compound, system, functional, remark, isotropic ¹¹⁹Sn hyperfine coupling constant A_iso [MHz], ¹¹⁹Sn dipolar hyperfine coupling T (A∥ = a_iso + 2T) [MHz]
tetragonal rutile SnO2, "vacancy–Ga defect pair (v_O–Ga_Sn), charge +2, spin 1/2, about Cs symmetry, nucleus: Sn with 6 O at 2.02 to 2.20 Å, 2.2 Å from the atom with the most spin", r²SCAN on HSE06 geometries, the isotropic part lacks core polarization, 128, 6.01